{"compound": "Σ5(100) twist grain boundary in Cu with substitutional O at the compressed site", "method": "LDA (CP2K, on a learned potential's structure, mesh ang: 28, transmission mesh ang: 130)", "specific resistance [fΩ m²]": 0.484}
{"compound": "Σ17(530) molybdenum grain boundary with carbon replacing the host atom at the roomy site", "method": "LDA (CP2K, on a learned potential's structure, mesh ang: 28, transmission mesh ang: 130)", "specific resistance [fΩ m²]": 0.775}
{"compound": "Se migration along Ge-Si²⁺-O with Ge substituting for Si⁰ at the Si(001)/SiO2 interface under -1.5% strain (model B, entry 21, Si-Si bond length 2.35 Å, Si-O-Si angle 142°)", "method": "hybrid DFT (HSE06)", "energy change in the hop [eV]": 2.53, "migration barrier [eV]": 3.52}
{"compound": "boron diffusing via Si⁰–Si³⁺–O at the SiO2/Si(110) interface strained by -1.2% (model A, entry 34: d(Si–Si) = 2.42 Å, ∠Si–O–Si = 143°)", "method": "hybrid DFT (HSE06)", "formation energy relative to the atom in crystalline Si [eV]": 1.56, "energy change in the hop [eV]": 0.990, "migration barrier [eV]": 1.88}
{"compound": "As-on-Ge defect in atomic layer 5 (site 3, next to 2 Ge and 2 Si atoms) of the Si0.5Ge0.5/amorphous Ti0.50(Si,Ge)0.50 junction, sample 22", "method": "r2SCAN (VASP, relaxed, k points: 4, spin orbit: False)", "segregation energy from the bulk [eV]": -0.34, "shift of the electron barrier [eV]": -0.733, "volume added by the dopant [Å³]": 0.694}
{"compound": "oxygen on W(110), after 3 L of O2 at 350 K", "method": "kinetic Monte Carlo on the mean of r2SCAN and BEEF-vdW", "oxygen coverage [ML]": 0.30}
{"compound": "oxygen adlayer formed by exposing Pd(111) to 30 langmuirs of O2 at 200 K", "method": "kinetic Monte Carlo on r2SCAN (VASP)", "oxygen coverage [ML]": 0.19}
{"compound": "iridium (111) surface with adsorbed O atoms", "method": "r2SCAN (VASP, four layers)", "O adsorption energy at 1/4 ML [eV]": -1.69, "O adsorption energy from 1/4 to 1/2 ML [eV]": -1.41, "O adsorption energy from 1/2 to 1 ML [eV]": -0.41, "upright O vibration at 1/4 ML [cm⁻¹]": 501}
{"compound": "oxygen on Zr(0001) at +0.7% strain", "method": "HSE06 (VASP, free layers: 2, k points: 12, layers: 4)", "O adsorption energy from 1/2 to 1 ML [eV]": -5.26}
{"compound": "oxygen on Fe(110) at +2% strain", "method": "RPA (VASP)", "O adsorption energy at 1/4 ML [eV]": -2.98, "O adsorption energy from 1/4 to 1/2 ML [eV]": -2.31}
{"compound": "sample 11 of silicon contacted by amorphous Ti0.50Si0.50 with the Si atom at site 1 of plane 1 (adjacent to 3 Ti and 3 Si) replaced by B", "method": "DFT (r2SCAN)", "volume added by the dopant [Å³]": -21.3, "energy left once the dopant is taken out [eV]": 0.00060, "volume change left once the dopant is taken out, in size [Å³]": 0.025}
{"compound": "oxygen on Mo(110), after 30 L of O2 at 450 K", "method": "kinetic Monte Carlo on r2SCAN (VASP)", "oxygen coverage [ML]": 0.47}
{"compound": "oxygen on a monolayer of Pd on Ir on Rh(111) at +1% strain", "method": "RPA (VASP, free layers: 2, k points: 12, layers: 4)", "O adsorption energy at 1/4 ML [eV]": -1.10}
{"compound": "S migrating along Si²⁺–O–Si³⁺ at the Si(110)/SiO2 interface (model C, across site 28, Si–O–Si angle of 144°)", "method": "r2SCAN (VASP, relaxed, force limit: 0.015, mesh: 4)", "formation energy relative to the atom in crystalline Si [eV]": 0.5}
{"compound": "C jump along Si⁰–Si³⁺–O at Si(110)/SiO2 (model G, entry 17, r_Si–Si = 2.33 Å, θ_Si–O–Si = 136°)", "method": "HSE06 (CP2K, on relaxed structures)", "formation energy relative to the atom in crystalline Si [eV]": 0.8}
{"compound": "Al for Si in the film (site 6, with 9 Ti as neighbours) at a contact of amorphous Ti0.62Si0.38 on Si, sample 2", "method": "a tunnelling model on HSE06 with spin–orbit coupling", "log10 of the contact resistivity in Ω cm²": -8.54}
{"compound": "P substituting for Si in plane 5 (site 1, 4 Si neighbors) at the a-Hf0.50Si0.50/Si interface, sample 2", "method": "r2SCAN (VASP, relaxed, force limit: 0.01, k points: 4, spin orbit: False)", "segregation energy from the bulk [eV]": -0.3, "shift of the electron barrier [eV]": -0.555, "volume added by the dopant [Å³]": 0.915}
{"compound": "oxygen adlayer formed by exposing Ni(111) to 3 langmuirs of O2 at 350 K", "method": "r2SCAN (VASP)", "adsorption energy of the last O atoms [eV]": -2.59, "mean O adsorption energy [eV]": -2.62}
{"compound": "Sb migration along the Si⁰-Si²⁺-O path at the Si(110)/SiO2 interface (model C, entry 46, Si-Si bond length 2.36 Å, Si-O-Si bond angle 141°)", "method": "HSE06 (VASP, on a learned potential's structure, mesh: 2)", "migration barrier [eV]": 0.56}
{"compound": "atom of boron inserted among 3 Ti, 2 Ge and 4 Si neighbours in a void of the amorphous Ti0.50(Si,Ge)0.50 contact film on Si0.5Ge0.5 (sample no. 16, site no. 2)", "method": "DFT (r2SCAN)", "volume added by the dopant [Å³]": -1.06, "energy left once the dopant is taken out [eV]": 0.0011, "volume change left once the dopant is taken out, in size [Å³]": 0.37}
{"compound": "Ru (10-11) grain boundary with O at interstitial site 1", "method": "r2SCAN (our DFT code, on a learned potential's structure, mesh ang: 28, transmission mesh ang: 130)", "specific resistance [fΩ m²]": 0.809}
{"compound": "oxygen adsorbed on a single atomic layer of rhodium on platinum (111) after a dose of 300 langmuir of O2 at 600 kelvin", "method": "kinetic Monte Carlo on BEEF-vdW (VASP, hop ceiling: 10)", "oxygen coverage [ML]": 0.77}
{"compound": "oxygen on a monolayer of Pd on Ru(0001), after 1 L of O2 at 700 K", "method": "kinetic Monte Carlo on r2SCAN (VASP)", "oxygen coverage [ML]": 0.00}
{"compound": "phosphorus atom moving along the Si³⁺–O–Si³⁺ unit (site 6, bond angle 137°) at the boundary between (001) silicon and SiO2 in model B", "method": "HSE06 (CP2K, on relaxed structures, arrangements: 5, cutoff ry: 1200, force limit: 0.02)", "formation energy relative to the atom in crystalline Si [eV]": 3.82}